Task: estimate the r2SCAN result for ScHfRhZn (P4mm).
Answer: real part of the dielectric constant at a wavelength of 633 nm -0.23 and Im(ε) at 633 nm 21

Task: estimate the r2SCAN result for CuInO<sub>3</sub> (No. 160).
Answer: real part of the dielectric constant at a wavelength of 633 nm 2.7 and Im(ε) at 633 nm 4.4

Task: estimate the r2SCAN result for YPtIn<sub>4</sub> (No. 63).
Answer: real part of the dielectric constant at a wavelength of 633 nm -4.4 and Im(ε) at 633 nm 29

Task: estimate the r2SCAN result for Sr<sub>2</sub>Pd<sub>4</sub>InSn<sub>3</sub> (No. 115).
Answer: real part of the dielectric constant at a wavelength of 633 nm -13 and Im(ε) at 633 nm 10

Q: What does r2SCAN give for SrAg<sub>2</sub> (No. 191)?
A: The real part of the dielectric constant at a wavelength of 633 nm is -8.8 and the Im(ε) at 633 nm is 14.

Q: What does r2SCAN give for MgAg<sub>6</sub>Au<sub>5</sub> (No. 12)?
A: The real part of the dielectric constant at a wavelength of 633 nm is -17 and the Im(ε) at 633 nm is 3.5.

Q: What does r2SCAN give for BaCa<sub>2</sub>Ga<sub>2</sub>Al<sub>3</sub> (No. 194)?
A: The real part of the dielectric constant at a wavelength of 633 nm is 1.9 and the Im(ε) at 633 nm is 22.

Q: What does r2SCAN give for Ni<sub>5</sub>IrGa<sub>6</sub> (No. 12)?
A: The real part of the dielectric constant at a wavelength of 633 nm is -0.47 and the Im(ε) at 633 nm is 11.

Q: What does r2SCAN give for LaIn<sub>2</sub>Ge (No. 99)?
A: The real part of the dielectric constant at a wavelength of 633 nm is 4.1 and the Im(ε) at 633 nm is 27.

Task: estimate the r2SCAN result for L12 PdAu<sub>3</sub> (No. 221).
Answer: real part of the dielectric constant at a wavelength of 633 nm -6.3 and Im(ε) at 633 nm 14

Task: estimate the r²SCAN+rVV10 result for NbTeSe2 (P2/m).
Answer: real part of the dielectric constant at a wavelength of 633 nm -3.8 and Im(ε) at 633 nm 7.8

Q: What does r2SCAN give for Ag<sub>2</sub>ZnAl (No. 44)?
A: The real part of the dielectric constant at a wavelength of 633 nm is -12 and the Im(ε) at 633 nm is 26.

Task: estimate the r2SCAN result for Ti4Ga2CO (P-3m1).
Answer: real part of the dielectric constant at a wavelength of 633 nm -1.6 and Im(ε) at 633 nm 22

Task: estimate the r2SCAN result for Sc<sub>2</sub>CoCu (No. 123).
Answer: real part of the dielectric constant at a wavelength of 633 nm -0.03 and Im(ε) at 633 nm 13

Q: What does r2SCAN give for ZrTiSbP (P-6m2)?
A: The real part of the dielectric constant at a wavelength of 633 nm is 5.8 and the Im(ε) at 633 nm is 17.

Task: estimate the r²SCAN+rVV10 result for Bi<sub>3</sub>Se<sub>4</sub> (No. 65).
Answer: real part of the dielectric constant at a wavelength of 633 nm 17 and Im(ε) at 633 nm 26

Task: estimate the r2SCAN result for Ca<sub>2</sub>Y (No. 164).
Answer: real part of the dielectric constant at a wavelength of 633 nm -6.2 and Im(ε) at 633 nm 8.2

Task: estimate the r2SCAN result for BaIr<sub>2</sub>Al<sub>5</sub> (No. 71).
Answer: real part of the dielectric constant at a wavelength of 633 nm -3.2 and Im(ε) at 633 nm 10

Task: estimate the r2SCAN result for CoRhAs (No. 216).
Answer: real part of the dielectric constant at a wavelength of 633 nm -7.1 and Im(ε) at 633 nm 24

Task: estimate the r2SCAN result for CaLa<sub>2</sub>Ag<sub>6</sub> (No. 191).
Answer: real part of the dielectric constant at a wavelength of 633 nm -9.6 and Im(ε) at 633 nm 9.8

Task: estimate the r2SCAN result for Ti3VCo2 (P4/mmm).
Answer: real part of the dielectric constant at a wavelength of 633 nm 6.5 and Im(ε) at 633 nm 23

Q: What does r2SCAN give for TiCr2Mn (F-43m)?
A: The real part of the dielectric constant at a wavelength of 633 nm is -1.9 and the Im(ε) at 633 nm is 24.

Q: What does r2SCAN give for V<sub>6</sub>InSi (No. 200)?
A: The real part of the dielectric constant at a wavelength of 633 nm is -0.02 and the Im(ε) at 633 nm is 28.

Q: What does r2SCAN give for HfZr3Pt2 (P4mm)?
A: The real part of the dielectric constant at a wavelength of 633 nm is -4.4 and the Im(ε) at 633 nm is 31.